Crystal	Case	Method	Remark	Solute segregation energy, referenced to a substitutional site in bulk NiSi2 (negative values favour segregation) [eV]
Cl replacing Si at the NiSi2(111)/TiN(111) coincidence interface (Si-terminated NiSi2, N-terminated TiN)	substitutional solute on the Si sublattice at 1.8 Å from the interfacial plane, 0.88 nm² per solute, 7:12 supercell matching, rotation 10.9°, in-plane strain in TiN of -2.8% and -2.8%	DFT (r2SCAN)	not checked against measurements; an idealized interface, with no sites tried inside the TiN; the solute relaxes over 1 Å off that site	-1.51